Q: What does r²SCAN give for the YRh/6H-SiC(0001) contact?
A: The interfacial energy γ is 1.25 J m-2.